Calculated properties

Within r2SCAN+rVV10, Ga single atom on a free-standing 1H-MoTe2 monolayer with a single O-for-Te substitution in the top Te layer (adatom arriving from the upper side, at its relaxed position) (remark: this method missed its lab check) is found to have a z (mid-plane of the sheet = 0) of 2.99 Å.
Within r2SCAN+rVV10, one Mg atom on suspended single-layer 1H-MoSe2 with a vacancy cluster of one Mo plus three nearest-neighbour Se atoms, cut from the top face (adatom binding site reached from the lower side) (remark: this method missed its lab check) is found to have a z (mid-plane of the sheet = 0) of -1.10 Å.
one F atom on free-standing monolayer 1H-WSe2 with one Se vacancy in the upper face (at the transition state for passing through) was studied in r2SCAN+rVV10 (remark: bonds of the sheet break open), where its perpendicular height above the median plane of the sheet equals -1.32 Å, its AIM atomic charge q(F) equals -0.74 e, its μ_F (PAW sphere) equals 0.06 μB, its shortest distance between the guest F and the W atoms of the sheet equals 2.02 Å, its maximum atomic displacement in the sheet equals 1.10 Å and its host-sheet strain energy E_strain equals 3.63 eV.
one Re atom on free-standing monolayer h-BN with a 21.8° tilt boundary of pentagons and heptagons, with N-N bonds (where it lands from below) was studied in r2SCAN+rVV10 (remark: this method missed its lab check), where its z (mid-plane of the sheet = 0) equals -2.26 Å.
Hf single atom on a free-standing 1H-MoTe2 monolayer with a single O-for-Te substitution in the top Te layer (adatom arriving from the upper side, at its relaxed position) was studied in r2SCAN+rVV10 (remark: this method missed its lab check; the atom pulls one of the sheet's from its place), where its z (mid-plane of the sheet = 0) equals 1.27 Å.
one fluorine atom on free-standing monolayer hexagonal BN with a 21.8° tilt boundary made of pentagons and heptagons, with B–B bonds (incident from the upper side and resting where it lands, relaxed defect with inequivalent faces) was studied in r2SCAN+rVV10, where its perpendicular height above the median plane of the sheet equals 1.85 Å, its AIM atomic charge q(F) equals -0.83 e, its μ_F (PAW sphere) equals 0.09 μB, its shortest distance between the guest F and the B atoms of the sheet equals 1.40 Å, its maximum atomic displacement in the sheet equals 0.50 Å and its total spin moment Ms equals 1 μB.
Within r2SCAN+rVV10, Sc single atom on a free-standing 1H-MoTe2 monolayer with a single O-for-Te substitution in the top Te layer (in its most strongly bound position) (remark: at its deepest site the atom has taken the place of one Mo, which it pushed off) is found to have a z (mid-plane of the sheet = 0) of 0.18 Å, a Bader partial charge of scandium of 1.60 e, a Hirshfeld spin population of Sc, N↑ − N↓ of 0.12 μB, a total magnetization of 1 μB, a shortest Sc–O distance d_min of 1.93 Å and a shortest Sc–Mo distance d_min of 2.65 Å.
isolated Y atom on defective free-standing ML 1T-TiS2 (one V_S, upper S sublayer) (adatom arriving from the upper side, at its relaxed position) was studied in r2SCAN+rVV10 (remark: this method missed its lab check), where its z (mid-plane of the sheet = 0) equals 1.73 Å.